DFT results

Hf3Ru2Ga2 (I4/mmm); r²SCAN; average volume per atom: 17.3 Å3/atom
Ba4Sc7HfZr4AsS23 (P1, no. 1); r2SCAN+rVV10; magnetic moment per atom: 0.00 Bohr magnetons per atom